Relaxed structures from a DFT study of Ba on Hf's site next to S on O's site in HfO2 (P21/c); at a 3-fold site of O

They can include metastable forms, forms that only their symmetry keeps from distorting, and reference structures, such as a clean host or a free molecule. Many lattices were held, and may come from another functional. Learned potentials proposed many of the starting structures, and made any amorphous part.

A supercell with the defect (1 Ba, 31 Hf, 63 O and 1 S atoms, charge +2), relaxed in r2SCAN:
96
Lattice="1.7293 0 -10.4475 9.3624 0 5.2101 -5.1136 -10.3633 0.0068" pbc="T T T"
Hf -2.681 -10.241 -8.822
O -0.793 -6.184 -8.797
O 4.268 -0.969 -8.556
O 0.991 -3.857 -7.965
O 1.124 -9.05 -7.865
O 1.568 -6.498 -7.692
O 1.483 -1.341 -7.69
O -1.746 -9.45 -7.054
O 3.32 -4.24 -7.079
Hf 4.987 -5.359 -6.766
Hf -0.02 -5.389 -6.74
Hf 5.062 -0.226 -6.728
Hf 2.228 -8.01 -6.25
Hf 2.156 -2.787 -6.294
Hf 7.294 -2.793 -6.328
O -1.217 -6.877 -5.992
O 3.881 -6.888 -6.03
O 3.854 -1.674 -5.99
O 5.682 -3.852 -5.378
O 0.601 -9.107 -5.31
O 0.62 -3.942 -5.344
O 5.71 -9.161 -5.178
O 1.108 -6.441 -5.129
O 6.08 -6.284 -5.104
O 1.097 -1.241 -5.098
O 6.229 -1.246 -5.149
O 2.918 -8.609 -4.376
O 7.998 -3.46 -4.433
O 2.925 -3.441 -4.416
O -2.203 -8.64 -4.336
Hf -0.452 -7.571 -4.151
Hf 4.71 -7.573 -4.163
Hf 4.653 -2.369 -4.151
Hf 9.701 -2.387 -4.169
Hf -0.463 -2.347 -4.146
Hf -3.391 -10.178 -3.707
Hf 1.774 -10.15 -3.734
Hf 1.827 -4.999 -3.736
Hf 6.821 -4.956 -3.72
O 8.611 -0.823 -3.454
O 3.503 -6.05 -3.43
O 3.541 -0.825 -3.395
O -1.735 -6.194 -3.233
O 0.221 -3.808 -2.755
O 0.189 -9.031 -2.718
O 5.288 -3.867 -2.723
O 5.239 -9.022 -2.645
O 0.683 -6.498 -2.552
O 5.81 -6.543 -2.515
O 5.902 -1.404 -2.544
O 0.737 -1.324 -2.466
O 2.426 -9.546 -1.767
O 2.444 -4.396 -1.79
O 7.623 -4.366 -1.832
Hf -0.737 -5.168 -1.658
O -2.543 -9.684 -1.624
Hf 4.475 -0.279 -1.555
Hf 4.223 -5.42 -1.542
Hf 9.283 -0.193 -1.507
Ba -3.242 -7.366 -1.221
Hf 1.335 -7.968 -1.113
Hf 6.414 -7.985 -1.069
Hf 6.472 -2.869 -1.094
Hf 1.396 -2.785 -1.087
O 3.203 -1.901 -0.93
O 3.042 -6.92 -0.814
O 8.179 -1.774 -0.828
S -2.566 -10.189 -0.054
O 4.854 -9.114 -0.102
O -0.2 -9.024 -0.113
O -0.207 -3.886 -0.128
O 4.89 -3.946 -0.113
O -0.054 -6.414 -0.037
O 5.367 -6.449 0.073
O 0.174 -1.34 0.145
O 5.456 -1.268 0.102
O -2.75 -8.831 0.839
O 2.011 -8.592 0.829
O 7.223 -3.503 0.832
O 2.104 -3.436 0.802
Hf 3.754 -7.565 1.097
Hf 3.842 -2.381 1.087
Hf -1.102 -7.574 1.295
Hf 5.955 -4.974 1.481
Hf 0.873 -4.883 1.5
Hf 0.967 -10.174 1.569
O 2.419 -6.092 1.768
O 7.787 -0.843 1.792
O 4.463 -9.061 2.451
O 4.68 -6.305 2.509
O 4.483 -3.777 2.481
O 4.918 -1.296 2.7
O 1.686 -9.508 3.461
O 6.7 -4.498 3.522
Hf 8.556 -0.15 3.745
O 7.299 -1.755 4.348

A supercell with the defect (1 Ba, 31 Hf, 63 O and 1 S atoms, charge +2), relaxed in HSE06:
96
Lattice="1.7293 0 -10.4475 9.3624 0 5.2101 -5.1136 -10.3633 0.0068" pbc="T T T"
Hf -2.677 -10.245 -8.82
O -0.799 -6.192 -8.78
O 4.268 -0.968 -8.551
O 1.003 -3.856 -7.973
O 1.137 -9.045 -7.87
O 1.553 -6.496 -7.686
O 1.479 -1.334 -7.686
O -1.738 -9.437 -7.068
O 3.333 -4.22 -7.099
Hf 4.977 -5.358 -6.765
Hf -0.025 -5.388 -6.738
Hf 5.056 -0.224 -6.73
Hf 2.161 -2.785 -6.295
Hf 7.295 -2.791 -6.33
Hf 2.231 -8.009 -6.249
O -1.227 -6.862 -5.973
O 3.868 -6.868 -6.008
O 3.844 -1.656 -5.976
O 0.633 -3.941 -5.356
O 5.691 -3.847 -5.387
O 0.61 -9.104 -5.314
O 5.716 -9.163 -5.175
O 1.097 -6.443 -5.123
O 6.071 -6.281 -5.098
O 1.088 -1.244 -5.091
O 6.217 -1.246 -5.144
O 8.008 -3.476 -4.452
O 2.929 -8.628 -4.395
O 2.94 -3.463 -4.441
O -2.196 -8.657 -4.349
Hf 4.707 -7.575 -4.161
Hf 4.649 -2.367 -4.154
Hf 9.696 -2.386 -4.174
Hf -0.457 -7.574 -4.149
Hf -0.47 -2.348 -4.147
Hf -3.391 -10.183 -3.709
Hf 1.778 -10.151 -3.734
Hf 1.833 -5.002 -3.738
Hf 6.824 -4.954 -3.72
O 3.491 -6.071 -3.411
O 3.531 -0.84 -3.378
O 8.601 -0.841 -3.438
O -1.746 -6.213 -3.213
O 0.225 -3.816 -2.764
O 0.196 -9.039 -2.721
O 5.298 -3.868 -2.731
O 5.248 -9.025 -2.647
O 0.676 -6.498 -2.549
O 5.8 -6.542 -2.51
O 5.894 -1.402 -2.538
O 0.729 -1.323 -2.46
O 2.442 -9.525 -1.788
O 2.458 -4.376 -1.814
O 7.633 -4.351 -1.849
Hf -0.737 -5.168 -1.664
O -2.539 -9.68 -1.608
Hf 4.472 -0.283 -1.552
Hf 4.219 -5.421 -1.544
Hf 9.281 -0.192 -1.509
Ba -3.272 -7.372 -1.225
Hf 1.337 -7.974 -1.112
Hf 6.417 -7.986 -1.067
Hf 6.476 -2.871 -1.094
Hf 1.403 -2.786 -1.089
O 3.193 -1.887 -0.912
O 3.021 -6.894 -0.79
O 8.168 -1.756 -0.81
S -2.563 -10.173 -0.056
O 4.864 -9.115 -0.109
O -0.189 -9.027 -0.115
O -0.191 -3.888 -0.138
O 4.904 -3.947 -0.12
O -0.078 -6.416 -0.037
O 5.355 -6.454 0.077
O 5.448 -1.271 0.107
O 0.17 -1.34 0.15
O -2.74 -8.828 0.822
O 2.029 -8.616 0.808
O 2.117 -3.452 0.787
O 7.236 -3.523 0.812
Hf 3.748 -7.561 1.095
Hf 3.838 -2.376 1.087
Hf -1.105 -7.568 1.301
Hf 5.957 -4.975 1.48
Hf 0.879 -4.878 1.501
Hf 0.972 -10.174 1.572
O 2.398 -6.112 1.793
O 7.775 -0.864 1.812
O 4.472 -9.065 2.442
O 4.666 -6.294 2.507
O 4.498 -3.769 2.47
O 4.911 -1.29 2.707
O 1.701 -9.488 3.444
O 6.71 -4.481 3.501
Hf 8.553 -0.15 3.746
O 7.289 -1.738 4.367

A supercell with the defect (1 Ba, 31 Hf, 63 O and 1 S atoms, charge +2), relaxed in PBEsol:
96
Lattice="1.7293 0 -10.4475 9.3624 0 5.2101 -5.1136 -10.3633 0.0068" pbc="T T T"
Hf -2.682 -10.23 -8.827
O -0.791 -6.179 -8.789
O 4.276 -0.954 -8.574
O 0.994 -3.854 -7.959
O 1.125 -9.049 -7.861
O 1.572 -6.498 -7.688
O 1.485 -1.34 -7.695
O -1.745 -9.454 -7.054
O 3.325 -4.239 -7.081
Hf 4.99 -5.363 -6.766
Hf -0.017 -5.394 -6.74
Hf 5.066 -0.228 -6.727
Hf 2.152 -2.792 -6.296
Hf 7.296 -2.797 -6.327
Hf 2.226 -8.013 -6.25
O -1.22 -6.875 -5.988
O 3.879 -6.885 -6.025
O 3.857 -1.678 -6
O 5.687 -3.856 -5.375
O 0.601 -9.109 -5.308
O 0.62 -3.944 -5.34
O 5.71 -9.157 -5.182
O 6.23 -1.246 -5.15
O 1.106 -6.44 -5.127
O 6.085 -6.288 -5.109
O 1.098 -1.241 -5.102
O 2.921 -8.61 -4.376
O 8.004 -3.46 -4.435
O 2.929 -3.442 -4.421
O -2.2 -8.644 -4.343
Hf 4.712 -7.568 -4.162
Hf 4.657 -2.365 -4.153
Hf 9.705 -2.381 -4.167
Hf -0.452 -7.567 -4.149
Hf -0.462 -2.342 -4.145
Hf -3.391 -10.176 -3.707
Hf 1.771 -10.146 -3.733
Hf 1.825 -4.992 -3.735
Hf 6.822 -4.952 -3.722
O 8.61 -0.822 -3.451
O 3.5 -6.05 -3.428
O 3.541 -0.828 -3.396
O -1.746 -6.207 -3.219
O 0.219 -3.81 -2.751
O 0.191 -9.029 -2.717
O 5.289 -3.865 -2.722
O 5.238 -9.018 -2.645
O 0.68 -6.499 -2.552
O 5.809 -6.542 -2.518
O 5.903 -1.406 -2.546
O 0.733 -1.328 -2.473
O 2.427 -9.547 -1.768
O 2.45 -4.388 -1.793
O 7.625 -4.366 -1.834
Hf -0.738 -5.175 -1.654
O -2.541 -9.689 -1.633
Hf 4.477 -0.275 -1.555
Hf 4.226 -5.422 -1.543
Hf 9.287 -0.198 -1.507
Ba -3.263 -7.391 -1.226
Hf 1.334 -7.971 -1.112
Hf 6.413 -7.991 -1.069
Hf 6.47 -2.873 -1.095
Hf 1.388 -2.788 -1.085
O 3.188 -1.884 -0.917
O 3.039 -6.917 -0.813
O 8.177 -1.773 -0.826
O 4.855 -9.114 -0.102
O -0.2 -9.028 -0.107
O -0.208 -3.886 -0.122
O 4.888 -3.943 -0.113
S -2.557 -10.209 -0.044
O -0.05 -6.415 -0.036
O 5.366 -6.447 0.071
O 0.177 -1.336 0.14
O 5.457 -1.271 0.102
O -2.751 -8.825 0.844
O 2.012 -8.59 0.827
O 7.226 -3.506 0.83
O 2.107 -3.435 0.804
Hf 3.757 -7.562 1.094
Hf 3.85 -2.382 1.088
Hf -1.103 -7.57 1.295
Hf 5.957 -4.974 1.484
Hf 0.874 -4.881 1.503
Hf 0.961 -10.168 1.567
O 2.419 -6.096 1.775
O 7.783 -0.842 1.793
O 4.464 -9.059 2.451
O 4.68 -6.307 2.507
O 4.487 -3.781 2.484
O 4.916 -1.299 2.7
O 1.688 -9.508 3.459
O 6.7 -4.499 3.521
Hf 8.558 -0.153 3.743
O 7.299 -1.751 4.352

A supercell with the defect (1 Ba, 31 Hf, 63 O and 1 S atoms, charge +2), relaxed in RPBE:
96
Lattice="1.7293 0 -10.4475 9.3624 0 5.2101 -5.1136 -10.3633 0.0068" pbc="T T T"
Hf -2.69 -10.233 -8.822
O -0.781 -6.168 -8.825
O 4.272 -0.955 -8.574
O 0.975 -3.856 -7.957
O 1.107 -9.053 -7.856
O 1.591 -6.502 -7.7
O 1.488 -1.351 -7.696
O -1.762 -9.473 -7.029
O 3.299 -4.278 -7.046
Hf 5.001 -5.364 -6.767
Hf -0.014 -5.391 -6.744
Hf 5.065 -0.229 -6.726
Hf 2.226 -8.012 -6.25
Hf 2.149 -2.792 -6.291
Hf 7.298 -2.796 -6.326
O 3.907 -6.924 -6.067
O -1.2 -6.902 -6.021
O 3.87 -1.705 -6.018
O 5.67 -3.866 -5.366
O 0.588 -9.114 -5.304
O 0.603 -3.949 -5.33
O 5.708 -9.154 -5.183
O 6.245 -1.247 -5.159
O 1.121 -6.436 -5.137
O 6.107 -6.302 -5.12
O 1.109 -1.236 -5.107
O 2.895 -3.402 -4.375
O 7.977 -3.428 -4.399
O -2.216 -8.615 -4.318
O 2.894 -8.571 -4.339
Hf -0.448 -7.568 -4.155
Hf 4.714 -7.572 -4.167
Hf 9.703 -2.387 -4.167
Hf 4.655 -2.371 -4.148
Hf -0.458 -2.343 -4.145
Hf -3.39 -10.173 -3.705
Hf 1.771 -10.149 -3.735
Hf 1.821 -4.995 -3.732
Hf 6.818 -4.962 -3.724
O 3.528 -6.009 -3.467
O 8.634 -0.785 -3.488
O 3.56 -0.796 -3.425
O -1.728 -6.176 -3.25
O 0.18 -9.018 -2.716
O 5.275 -3.864 -2.713
O 0.209 -3.798 -2.743
O 5.221 -9.015 -2.638
O 0.689 -6.498 -2.557
O 5.917 -1.411 -2.556
O 5.824 -6.547 -2.526
O 0.748 -1.326 -2.476
O 7.604 -4.399 -1.806
O 2.391 -9.59 -1.724
O 2.42 -4.43 -1.749
O -2.543 -9.682 -1.631
Hf -0.744 -5.169 -1.648
Hf 4.483 -0.271 -1.561
Hf 4.224 -5.419 -1.542
Hf 9.28 -0.196 -1.504
Ba -3.215 -7.372 -1.221
Hf 1.333 -7.96 -1.113
Hf 6.411 -7.986 -1.068
Hf 6.469 -2.873 -1.095
Hf 1.39 -2.781 -1.082
O 3.216 -1.911 -0.956
O 3.076 -6.97 -0.855
O 8.203 -1.813 -0.862
O 4.839 -9.117 -0.091
O -0.215 -9.027 -0.112
O -0.224 -3.886 -0.112
O 4.874 -3.947 -0.105
S -2.563 -10.213 -0.043
O -0.036 -6.414 -0.044
O 5.379 -6.44 0.069
O 0.181 -1.335 0.136
O 5.473 -1.266 0.096
O 2.089 -3.405 0.83
O -2.769 -8.828 0.857
O 1.972 -8.538 0.872
O 7.204 -3.476 0.869
Hf 3.761 -7.573 1.101
Hf 3.85 -2.384 1.085
Hf -1.1 -7.577 1.29
Hf 5.954 -4.978 1.486
Hf 0.872 -4.886 1.5
Hf 0.962 -10.171 1.565
O 2.457 -6.053 1.725
O 7.815 -0.795 1.747
O 4.46 -9.049 2.473
O 4.7 -6.329 2.516
O 4.466 -3.786 2.493
O 4.929 -1.305 2.69
O 1.662 -9.549 3.496
O 6.677 -4.538 3.567
Hf 8.563 -0.144 3.743
O 7.324 -1.793 4.306
